GaCu2Rh in P4/mmm, uniaxial [110] strain of +3%
functional: SevenNet-0 (machine-learned potential)
volume: 13.1 Å³/atom

Ti2Sr2Ba2Te7Se in P1
functional: HSE06 hybrid DFT
volume: 36.5 Å³/atom